First-principles data

| Formula | Space group | System | Method | net magnetization [Bohr magnetons per atom] |
|---|---|---|---|---|
| tetragonal rutile vanadium(IV) oxide | - | +2.4% biaxial strain in the (001) plane | WC | 0.32 |
| Gd2Co3Si5 | Ibam | - | PBE+U | 1.46 |
| TiFeO3 | R3c | at 5 GPa | revPBE | 0.80 |
| Li3AuMn2O4 | Fddd | - | PBE+U | 0.00 |
| Ba2LaRuO6 | P-1 | - | WC | 0.30 |
| Cs2VPbCl6 | Fm-3m | on the lattice of Cs2VPbBr6 | DFT-HSE06 | 0.30 |
| VTaSe4 | Cmmm | - | DFT-PBE | 0.29 |
| cryolite-type sodium hexafluoronickelate(III) | - | - | PBE+U | 0.30 |
| H2NiSO5 | C2/c | +2% uniaxial strain along [001] | DFT-HSE06 | 0.22 |
| Cs3CoBr5 | I4/mcm | - | DFT-PBE | 0.33 |
| Mg8Pt3Ni3Si2 | R32 | - | DFT-PBE | 0.00 |
| MnFeCo3Ni3 | P4mm | - | WC | 1.48 |
| CrNbCN | R3m | - | DFT (LDA) | 0.42 |
| CsCl-type SiCo | Pm-3m | - | DFT-r2SCAN | 0.47 |
| TaVS5 | Pm | at 1 GPa | DFT-PBEsol | 0.00 |
| Co2PtNi2 | R3m | - | DFT-PBEsol | 0.98 |